Calculated properties

Calculations on the CpIr(CO)2/purge/H2/purge sequence for thermal Ir ALD on Ir(211) (doses: 10 Pa for 2 s then 100 Pa for 10 s, with 5 s purges) with a mean-field microkinetic model on r²SCAN+rVV10//rev-vdW-DF2 (worse than guessing on published processes) (remark: this model missed its lab check; every site acts as a step edge in the model; the precursor already loosens a ligand as it lands; the model has no sink for the precursor's carbon, so any that stays limits growth; no sign that the precursor is stable; the window has gaps) yield an atomic layer deposition window, upper temperature (scanned 50–400 °C) of 400 °C.

With a mean-field microkinetic model on r²SCAN+rVV10//rev-vdW-DF2 (worse than guessing on published processes), we obtain for ruthenium thermal ALD on the Ru(0001) surface by alternating Ru(DMBD)(CO)3 and N2O pulses (doses: 10 Pa for 2 s then 100 Pa for 10 s, with 5 s purges, dmbd: 2,3-dimethylbutadiene) (remark: this model missed its lab check; the model has no sink for the precursor's carbon, so any that stays limits growth; no sign that the precursor is stable) an atomic layer deposition window, upper temperature (scanned 50–400 °C) of 400 °C.

Calculations on Rh-on-Rh(111) thermal ALD with (C2H5C5H4)Rh(CO)2 dosed before H2 in each cycle (doses: 10 Pa for 2 s then 100 Pa for 10 s, with 5 s purges) with a mean-field microkinetic model on optB88-vdW//rev-vdW-DF2 (worse than guessing on published processes) (remark: this model missed its lab check; the model has no sink for the precursor's carbon, so any that stays limits growth; no sign that the precursor is stable; the window has gaps) yield an atomic layer deposition window, upper temperature (scanned 50–400 °C) of 400 °C.